clean (101) surface of anatase TiO₂, ligand transfer O* + NbF5 → O-NbF4* + F*, which hands F to a top Ti atom (originally bonded to 5 O), 1.55 nm² cell by rev-vdW-DF2//r2SCAN+rVV10 (remark: not checked against measurements; a higher saddle may lie on the way) -> activation barrier (from the adsorbed state) 0.45 eV, transition-state energy (relative to the separated reactants) -1.26 eV, reverse barrier 0.18 eV
amorphous mixed oxide of indium, gallium and zinc in the atomic proportions 2:1:2, O atom (of a hydroxyl; neighbours Ga at 1.91 Å (which has 4 O), Zn at 2.08 Å (5 O), In at 2.57 Å (6 O); H at 0.997 Å; 1.0 Å from the defect) at interstitial H (charge +1; as a hydroxyl; nearest metals Ga at 2.3 Å, Ga at 2.5 Å, Zn at 2.7 Å, Ga at 3.3 Å and In at 3.3 Å), 1 eV broadening, energy scale calibrated to ZnO's measured peak by r2SCAN with a full core hole (remark: such values missed their lab check; a learned potential made the glass; includes a lasting rearrangement of the glass) -> onset of the O K-edge absorption (where the cross-section reaches 0.25 Mb) 533.88 eV, centroid of the O K-edge absorption (over 528 to 548 eV) 539.63 eV, peak energy of the O K-edge absorption (1st of 2 peaks) 538.8 eV, peak energy of the O K-edge absorption (2nd of 2 peaks) 543.9 eV
bcc Mo(110) / about 7 Å of melt-quenched MoO2 / bcc W(110) junction, the lowest in energy of 3 small samples, listed from the bottom up, strained by up to 0.3%, close-packed rows parallel by PBEsol + Landauer transport (remark: the same calculation in r2SCAN missed its lab check on sharp joins of pure metals; a learned potential made the glass; the film has reacted with the leads) -> specific resistance of one spin channel alone (spin up) 14.0 fΩ m², specific resistance of one spin channel alone (spin down) 13.4 fΩ m²
3-layer stack of WSi2N4 in AbBcBbA BcCaCcB AbBcBbA stacking, sites lettered from the bottom, anions in capitals by rev-vdW-DF2 with spin-orbit coupling (remark: not checked against measurements) -> valence band maximum relative to the vacuum above (at Γ) -5.350 eV, share of the valence band maximum on layer 1 from the bottom 42 %, share of the valence band maximum on layer 2 from the bottom 15 %, share of the valence band maximum on layer 3 from the bottom 42 %, conduction band minimum relative to the vacuum above (at K) -3.459 eV, share of the conduction band minimum on layer 1 from the bottom 0.00 %
Zn-doped Σ11 (113)[11̄0] symmetric tilt grain boundary in fcc Rh, one solute atom per 0.84 nm² by r²SCAN (remark: this method missed its lab check) -> segregation energy from a substitutional site in bulk Rh (negative if bound) (most stable site) -0.13 eV
W [Im-3m], Zn on W's site by r²SCAN (remark: the same calculation in PBEsol missed its lab check) -> isotropic principal value of the elastic dipole (positive if it expands the crystal) -3.4 eV
Si [Fd3̄m], N dopant at an Si lattice site, 1/2⟨110⟩{001} Lomer edge dislocation,, Burgers vector 1/2⟨110⟩, line along ⟨110⟩, glide plane (001), core structure: 5/7 ring, one defect per 15.4 Å of line by dielectric-dependent r2SCAN hybrid on r2SCAN geometries (remark: the same calculation in r2SCAN missed its lab check; the crystal between the cell's cores is strongly sheared) -> binding energy to the dislocation (positive if they attract, Fermi level at mid-gap, charge +1 at the core and 0 in the bulk) 2.29 eV
SiICH2CHCH2 adsorbed on Ni/Si-terminated NiSi(010) (axes b < a < c) by optB88-vdW//rev-vdW-DF2 (remark: the same calculation in rev-vdW-DF2 missed its lab check) -> formation energy (against CH4(g), SiH4(g), HI(g) and H2(g)) -0.24 eV
gas-phase reaction TiH4 + NH3 → TiH3(NH2) + H2 by transition-state theory on CCSD(T)//PBE0-D3(BJ) (remark: not checked against measurements; the reactants first form a complex; the barrier from the reactants' complex may be much higher; at the collision or kT/h limit) -> log10 of the rate per molecule in s⁻¹ under 100 Pa of the co-reactant (200 °C) 7.0, log10 of the rate per molecule in s⁻¹ under 100 Pa of the co-reactant (300 °C) 7.0, log10 of the rate per molecule in s⁻¹ under 100 Pa of the co-reactant (400 °C) 6.9
amorphous In-Ga-Zn oxide (In:Ga:Zn = 2:1:1), 36 In atoms, defect-free, quenched sample 4 by r2SCAN with semicore states (remark: such values missed their lab check, which had only other elements; a learned potential made the glass) -> mean size of the quadrupole coupling C_Q of ¹¹⁵In (over all) 229 MHz, mean size of the quadrupole coupling C_Q of ¹¹⁵In (over the 16 bonded to 5 O) 268 MHz, mean size of the quadrupole coupling C_Q of ¹¹⁵In (over the 20 bonded to 6 O) 197 MHz
β-Ga₂O₃, W_Ga center, on the Ga site with 6 O neighbours at a mean 2.00 Å, net spin 0 μB at charge +3 and 1 μB at charge +2 by HISS (remark: such values missed their lab check) -> emission width at 0 K (electron capture at charge +3) 0.57 eV
gaseous ZnMe(CH2Ph), name: (benzyl)(methyl)zinc by ωB97M-V//ωB97X-D3(BJ) (remark: not checked against measurements) -> adiabatic ionization energy 7.59 eV
an O vacancy near the interface of amorphous Al2O3 on amorphous InGaZnO4, 5.1 Å into the amorphous Al2O3 from interface 1, at a site bonded to 4 Al by r²SCAN (remark: one site in one model; one charge is only metastable; the same calculation in HSE06 missed its lab check) -> transition level above valence band of amorphous InGaZnO4 (+1/0) 2.50 eV
zinc-blende AlAs [F-43m], Hf on Al's site, charge +1, no free-carrier scattering, 1e20 defects/cm³ by PBEsol (partly with r2SCAN force constants) + T-matrix and Boltzmann transport (remark: the same calculation in r2SCAN missed its lab check on dopants that give free carriers) -> mean phonon-defect scattering rate from the mass change alone (0.5 THz) 0.091 ns⁻¹, mean phonon-defect scattering rate from the mass change alone (1 THz) 2.6 ns⁻¹, mean phonon-defect scattering rate from the mass change alone (1.5 THz) 57 ns⁻¹, mean phonon-defect scattering rate from the mass change alone (2 THz) 110 ns⁻¹, mean phonon-defect scattering rate from the mass change alone (3 THz) 34 ns⁻¹, mean phonon-defect scattering rate from the mass change alone (4 THz) 31 ns⁻¹
Ta(CH₃)₂* + H* → Ta(CH₃)* + CH₄* on the N-terminated ε-TaN(101̄1) surface by RPBE//rev-vdW-DF2 (remark: the saddle is only one stage's, and another may be higher; DFT didn't follow the whole path) -> activation barrier from the separately adsorbed reactants 1.72 eV
amorphous ternary oxide containing indium and zinc in a mole ratio of 2 to 1, O atom (bonded to 1 In and 3 Zn; 2.62 Å from the defect) at an O vacancy holding one H (charge -1; as H on metal; the missing O was bonded to 3 In and 1 Zn; nearest metals Zn at 1.8 Å, In at 1.8 Å, In at 2.2 Å, Zn at 2.9 Å and In at 3.2 Å) by r²SCAN (remark: not checked against measurements; a learned potential made the glass; it may ionize in a larger cell; metals trap two of the electrons, and in HSE06 such forms are almost never as stable as charge +1; without the cell's charged background, about 0.2 eV higher per unit of positive charge; with the core hole its sign may differ) -> initial-state O 1s binding-energy shift (relative to its element's mean in the defect-free film) -0.08 eV, initial-state O 1s binding-energy shift (relative to the same atom without the defect) 0.38 eV
bare GaN(112̄0) surface, reaction Zn (adatom) + Ga (top layer) → Zn (top layer) + Ga (adatom) (incorporation of an adatom), 1.14 nm² cell by r2SCAN+rVV10 (remark: not checked against measurements) -> incorporation energy (negative if favourable) 0.30 eV
H₂O* → OH* + H* on the Al-terminated Al₃Ti(110) surface by optB88-vdW//rev-vdW-DF2 (remark: not checked against measurements) -> reaction energy (each species adsorbed separately) -0.99 eV
H interstitial in an amorphous Ga-Zn mixed oxide (Ga:Zn = 5:1 by moles of metal), mean over samples by HSE06 + transition-state theory with r2SCAN prefactors (remark: a learned potential made the glass; the activation energy is too high, to judge by measurements) -> log10 of the defect's diffusivity in cm²/s (at 100 °C, Fermi level at the conduction band minimum, with trapping at charge -1) -19.5, log10 of the defect's diffusivity in cm²/s (at 200 °C, Fermi level at the conduction band minimum, with trapping at charge -1) -15.6, log10 of the defect's diffusivity in cm²/s (at 300 °C, Fermi level at the conduction band minimum, with trapping at charge -1) -13.1, log10 of the defect's diffusivity in cm²/s (at 400 °C, Fermi level at the conduction band minimum, with trapping at charge -1) -11.3
free pair of neutral sulfur and barium atoms, lowest electronic state found, relative to the separate atoms by scalar-relativistic MP2 (remark: not checked against measurements) -> interaction energy (1.5 Å apart) 22.46 eV, interaction energy (1.6 Å apart) 14.26 eV, interaction energy (1.8 Å apart) 4.305 eV, interaction energy (2 Å apart) -0.766 eV, interaction energy (2.2 Å apart) -3.159 eV
P at the Σ5 (001) twist grain boundary in fcc Cu, one solute atom per 0.64 nm² by r²SCAN (remark: not checked against measurements) -> free-surface segregation energy from a substitutional site in bulk Cu (negative if bound) (solute at its most stable site on either fracture surface) -1.26 eV
B in place of one W atom 3.1 Å below the Si-terminated tetragonal WSi2(112) surface, B relaxes off the site by rev-vdW-DF2 (remark: this method missed its lab check on pure metals; a host atom moved far off its site; metastable, as the impurity lies lower away from the site) -> substitution energy (B taken from gaseous BH3 minus 3/2 H2, W returned to solid W) 2.03 eV, segregation energy (from the like site 5.1 Å deep, negative if this site is favored) -1.31 eV
aqueous cleavage of the Si-As bond of Si(OH)3-AsH2 (a cluster model of arsenic-doped silicon) by HF, 3 further explicit waters, etchant at 1 mol/L, associative path by PBE0-D3(BJ)/SMD//B3LYP-D4 (remark: this method missed its lab check; the change with temperature is unreliable) -> log10 of the Eyring rate per bond in s⁻¹ (80 °C, 1 mol/L of etchant) 2.6
gas-phase dissociative ionization e⁻ + GaMe(NH3) → Ga(NH3)⁺ + CH3 + 2 e⁻ by PBE0-D3(BJ)//ωB97X-D3(BJ) (remark: not checked against measurements) -> thermochemical threshold energy at 0 K 7.55 eV